DFT results

Compound; Case; Theory; Remark; C-O distance in the transition state (breaking bond) [Å]; Magnitude of the transition state's imaginary frequency (rigid slab) [cm-1]; Net Bader charge on the adsorbate in the transition state [e]; Zero-point correction to the forward barrier [eV]
reaction CH3OH* → CH3* + OH* on Ru(0001) precovered with 1.9 chd per nm²; 1.59 nm² cell, chd: 1,3-cyclohexadiene; rev-vdW-DF2; a structure isn't fully relaxed; 2.44; 244; -0.51; -0.20